Within HSE06 on r2SCAN geometries, an O atom (bonded to 2 In and 2 Zn; to 1 In and 3 Zn without the defect; 2.99 Å from the defect) at interstitial H (charge +1; as a hydroxyl; nearest metals Zn at 2.4 Å, Zn at 2.5 Å, In at 2.6 Å, In at 2.9 Å and Zn at 2.9 Å) in amorphous indium-zinc oxide (1:3 In:Zn) (remark: such values missed their lab check; a learned potential made the glass; includes a lasting rearrangement of the glass) is found to have a ¹⁷O QCC (C_Q) of -1.66 MHz.

the oxidation of the Ga–As bond in the GaAs cluster model Ga(OH)2(H2O)-AsH2 by HO2⁻ in water (microsolvated by 3 additional H2O, c(etchant) = 1 mol/L, oxidation in multiple steps) was studied in r2SCAN-D4/SMD//B3LYP-D4 (remark: this method missed its lab check; the metal has fewer neighbors than in many solids, so may react far more easily than its film; the metal may hold too few waters; ωB97M-V's barriers on metals are below measured ones), where its activation free energy at 25 °C (largest rise from the reactants or any earlier minimum, on or off the pathway) equals 56.6 kJ mol⁻¹ and its log10 of the per-bond transition state theory rate in s⁻¹ at 25 °C in 1 M etchant equals 2.9.

Within r2SCAN on HSE06 geometries, Ga-site Be paired with the F interstitial (Be_{Ga}–F_{i}) in gallium mononitride (charge -1, spin 1/2, about Cs symmetry, nucleus: Be with 1 F at 1.54 Å and 3 N at 1.80 to 1.82 Å, part of the defect, 3.12 Å from the atom with the most spin) is found to have an A_iso(⁹Be) of 0.72 MHz, an axial component b of the beryllium-9 hyperfine tensor (A∥ = A_iso + 2b) of -0.49 MHz, a CQ(⁹Be) of 0.80 MHz and an atomic spin population (Voronoi partitioning) of 0.000 electrons.

A neutral S atom on N's site in clean AlN(10-10) (1.23 nm² cell) was studied in r2SCAN+rVV10 (remark: the reference's carrier lies at the surface, so it depends on that one's depth), where its mean bond distance from S in the top atomic layer to neighbouring host atoms equals 2.30 angstrom, its mean S–host bond length with S one atomic layer below the topmost layer equals 2.29 angstrom, its bond length averaged over all bonds from a third-atomic-layer S atom to the host lattice equals 2.24 angstrom, its ⟨d(S–host)⟩, layer 4 equals 2.23 angstrom and its d_avg of the S–host bonds with S in atomic layer 6 equals 2.21 angstrom.

The band of the C-C stretch of CH bonded to two C and Hf (the lower in wavenumber of 2 such; one mode per cell) at the reacting site before the step O-Hf(C5H5)(OH)2* + H2O → O-Hf(OH)3* + CpH (earlier: HfCp(NMe2)3 binds at O-H and loses NMe2 as HNMe2, then H2O replaces the grafted group's NMe2 with OH, releasing HNMe2 (twice)) on Q³ α-cristobalite SiO2(101) surface (4.9 SiOH nm⁻²) (simulation cell of 1.6 nm²) was studied in r2SCAN+rVV10 (remark: not checked against measurements), where its absolute IR intensity A per cell (E-field perpendicular to the surface) equals 0.3 km/mol.

Within DFT (PBEsol), the band of the C-H stretch of CH bonded to two C (5 modes per cell) at the reacting site after the step N-H* + SiPh(OMe)3 → N-SiPh(OMe)2* + MeOH on β-Si3N4(0001) with 6.0 NH2 and 6.0 NH per nm² (1.5 nm² cell) (remark: not checked against measurements; the product may have lower forms) is found to have an absolute IR intensity A per cell (E-field perpendicular to the surface) of 8.5 km/mol.

the sublimation Ti2(C8H13O3)2(OiPr)6(s) → Ti2(C8H13O3)2(OiPr)6(g) (C8H13O3 has SMILES CC([O-])=CC(=O)OC(C)(C)C) (P-1 molecular solid, 2 f.u. in each primitive cell, hypothetical packing borrowed from the analogous zirconium compound) was studied in PBE0-D4//rev-vdW-DF2 (remark: the same calculation in rev-vdW-DF2 missed its lab check on differences between like compounds), where its static-lattice sublimation energy equals 133.2 kJ mol⁻¹, its sublimation enthalpy at 298 K, estimated as the static lattice energy magnitude minus 2RT equals 128.3 kJ mol⁻¹ and its dispersion component (D4) of the static energy of sublimation equals 175.8 kJ mol⁻¹.

Within rev-vdW-DF2, the band of the antisymmetric Si-H stretch of SiH2 bonded to Cl and Ge (one mode per cell) at the reacting site after the step SiH3Cl(g) → SiH2Cl* + H* (at neighbouring atoms of two dimers in one row (bare Si and bare Ge)) on bare Si(001) slab with the (2×1) reconstruction (simulation cell of 2.4 nm²) (remark: the product may have lower forms) is found to have an average interatomic distance in the bonds that stretch of 1.494 angstrom.

Within rev-vdW-DF2 on r2SCAN+rVV10 geometries, the reaction Si-CH3 + H2S → Si-SH + CH4 of one molecule with one Si-CH3 bond in amorphous hydrogenated silicon carbide (a-SiC:H) containing 42 at.% hydrogen (Si40C44H60 model) (at one 1.89 Å bond picked for a low product, with the attacked Si bonded to 4 C, and the leaving C to 3 H and 1 Si at angles of 104°, 109° and 122° to the bond) (remark: not checked against measurements; the glass is a bond-switching model) is found to have an energy of the pre-reaction complex relative to the gas-phase molecule and the bare glass of 0.01 eV.

Within HSE06 on r2SCAN geometries, an O atom (bonded to 1 In, 1 Ga and 1 Zn; 2.46 Å from the defect) at an O vacancy with one H 2.3 Å away (charge -1; as H on metal; the missing O was bonded to 2 In and 2 Zn; the metals nearest to the vacant site are Zn at 1.6 Å, In at 1.8 Å, Zn at 1.9 Å, In at 2.3 Å and Ga at 3.4 Å) in amorphous phase of InGaZnO4 (270 K/ps quench) (remark: such values missed their lab check; a learned potential made the glass; it may ionize in a larger cell; metals trap two of the electrons, and in HSE06 such forms are almost never as stable as charge +1; the sign means little, as η is near 1) is found to have a ¹⁷O QCC (C_Q) of 3.69 MHz.

The etch step (*C)2(*CH)CH + HF(g) → (*C)(*CH)CHF + *CH (HF breaking the C-C back bond) on diamond(100)-(2×1) with 1 H per dimer carbon (2 per dimer) (in-plane cell area of 1.01 nm²) was studied in transition-state theory on HSE06-D3(BJ)//r2SCAN+rVV10 with a CCSD(T) cluster correction (remark: r2SCAN+rVV10 missed its lab check on barriers), where its log10(r/s⁻¹) for barrier crossing per vacant site from the gas at 1 Torr and 25 °C equals -79.2, its log10(r/s⁻¹) for barrier crossing per vacant site from the gas at 1 Torr and 250 °C equals -44.0 and its log10(r/s⁻¹) for barrier crossing per vacant site from the gas at 1 Torr and 600 °C equals -25.3.

Within DFT (PBEsol), the band of the antisymmetric deformation of CH3 bonded to N (the higher in wavenumber of 2 such; 2 modes per cell) at the reacting site after the step SiMe3* → SiMe2* + Me* (earlier: SiMe3(NMe2) dissociates at its bond to NMe2) on uncovered (111) face of iridium (simulation cell of 1.0 nm²) (remark: such values missed their lab check in r2SCAN+rVV10; the product may have lower forms) is found to have an intensity-weighted band centre (harmonic) of 1396 cm⁻¹.

Within DFT (PBEsol), diffusion of the pair of substitutional As and a vacancy on Si sites along the Σ5 (310)[001] symmetric tilt grain boundary in fluorite NiSi2 (remark: not checked against measurements; a lower path may exist) is found to have a migration energy barrier in the [001] direction of 1.55 eV, a migration energy barrier in the [1-30] direction of 1.78 eV, a lowest-direction migration energy relative to bulk of 0.21 eV and a migration barrier in the easiest direction minus the bulk's, plus the segregation energy of -0.16 eV.

Within r2SCAN on HSE06 geometries, Al-site Li paired with N-site O (Li_{Al}–O_{N}) in aluminium nitride (charge +1, spin 1, about Cs symmetry, nucleus: N with 3 Al at 1.89 to 1.92 Å and 1 Li at 2.17 Å, with the most spin, mean of 2 alike) is found to have an e²Qq/h (¹⁴N) of 5.10 MHz and an atomic spin population (Voronoi partitioning) of 0.681 electrons.

O-site C paired with Al-site Ca (C_{O}–Ca_{Al}) in alpha-aluminum(III) oxide in R-3c (global-minimum configuration found for each charge state) was studied in hybrid DFT (HSE06) (remark: the supercell may bias an open shell's anisotropy; not checked against measurements), where its biaxial strain coefficient of the formation energy ((001) plane, tensile strain positive) in charge state -1, Fermi energy at the valence-band maximum equals -577 meV/%, its strain sensitivity of the defect formation energy under [100] uniaxial tensile stress, signed minimum over orientations (q = -1, Fermi level at VBM) equals -240 meV/% and its maximum strain derivative of the defect formation energy over orientations, uniaxial tension along [100], charge state -1, Fermi level at the VBM equals -171 meV/%.

Within r2SCAN ΔSCF on HSE06 geometries, an added Al atom (bonded to 4 O at 1.76 to 1.89 Å; 1.6 Å into the orthorhombic Hf0.5Zr0.5O2 from the interface) at an O vacancy with 2 Al in place of Hf and Zr beside it (charge +2; 1.2 Å into the orthorhombic Hf0.5Zr0.5O2 from the interface) in a stack of orthorhombic Hf0.5Zr0.5O2(100) film on an amorphous SiO2 substrate (remark: atoms' shifts narrowly missed their lab check; one small model of the interface; the alloy is an ordered stand-in) is found to have a core-level Al 2p binding energy (from the valence band maximum of orthorhombic Hf0.5Zr0.5O2, calibrated to one measured line) of 73.05 eV.